Crystal	Case	Theory	Remark	Result
Ba-doped Pbcn HfO₂ (3.12 cat.% Ba) with compensating O vacancies on 1.56% of O sites	clamped to the polar phase's (001) plane at -3% biaxial strain, in its own lowest orientation, one quasi-random Hf31BaO63 cell	r2SCAN+rVV10	-	volume per cation site 35.89 Å³; average in-plane stress (positive = tensile, negative = compressive) -6.3 GPa
O3 adsorbed on Ru(0001) precovered with 0.6 cymene per nm²	1.59 nm² cell, cymene: p-cymene	rev-vdW-DF2	includes a transfer of charge that depends on the cell, and is probably overstated; an adsorbed state may be short-lived; only a state on top of the layer, and a chemisorbed one may have been missed; it may split as it lands	q_Bader(ads) -0.43 e; ΔWF on adsorption 0.98 eV; upper end of the adsorbate's harmonic vibrational spectrum 1048 cm⁻¹